We ran HSEsol on an ultrathin sheet of MnO$_8$Pt$_3$ in R-3m, no. 166 (number of layers: 1) (remark: not the ground state) and found that its electron affinity is 5.72 eV.
When a (110)-oriented lead hafnate surface in C2/m, no. 12 (14.9 Å thin film) is calculated with r2SCAN+rVV10, the electron affinity is 2.30 eV.
When a (11-20)-oriented Ga$_5$N$_2$P$_2$Sb surface in R3m, no. 160 (3.6 Å thin film) is calculated with BEEF-vdW, the electron affinity is 3.65 eV.
When a (010)-oriented InN$_3$Sc$_2$ surface in Pmmn, no. 59 (9.1 Å thin film) is calculated with r2SCAN+D3(BJ)+SOC, the electron affinity is 2.56 eV.
When an ultrathin sheet of Hf$_3$S$_4$Se$_4$Ti in Pm, no. 6 (number of layers: 1) is calculated with DFT-LDA, the electron affinity is 5.58 eV.
When the (100) surface of CdHg2ZnS4 in I-42m (5.7 Å film) is calculated with r2SCAN meta-GGA, the electron affinity is 4.86 eV.
When a (110)-oriented bismuth niobate surface in Cmc2$_1$, no. 36 (3.8 Å thin film) is calculated with HSE06 hybrid DFT, the electron affinity is 3.50 eV.
When an ultrathin sheet of BO$_3$Sb in P-1, no. 2 (thickness of 2 layers) is calculated with HSE03, the electron affinity is 2.36 eV.
When a (110)-oriented BrCs$_5$H$_4$ surface in C2/m, no. 12 (13.0 Å thin film) is calculated with HSEsol, the electron affinity is 0.65 eV.
When an ultrathin sheet of Hf$_2$Se$_5$SnTe in Cm, no. 8 (thickness of 2 layers) is calculated with MS-PBEl (remark: doubtful: the smearing may have much effect on the result), the electron affinity is 5.33 eV.
When a thin (010)-oriented layer of Br$_3$CaIn (~14 Å thick, outermost In replaced by Tl) is calculated with DFT (PBEsol), the electron affinity is 2.70 eV.
We ran DFT-LDA on the (11-20) surface of SnGe3S2Se2 in R3m (7.8 Å film) and found that its electron affinity is 4.15 eV.
We ran DFT-LDA on the (110) surface of LaBiO2Se in P21/m (10.3 Å film) and found that its electron affinity is 3.37 eV.
When an ultrathin sheet of Hf$_4$S$_4$Se$_6$Zr in Cm, no. 8 (number of layers: 1) is calculated with r2SCAN+rVV10+SOC, the electron affinity is 5.07 eV.
When a (110)-oriented BeCl$_3$Cs surface in C2/m, no. 12 (14.0 Å thin film) is calculated with HSE12, the electron affinity is 0.80 eV.
When a (010)-oriented Al$_2$As$_2$GaSb surface in Imm2, no. 44 (12.4 Å thin film) is calculated with DFT-LDA, the electron affinity is 4.29 eV.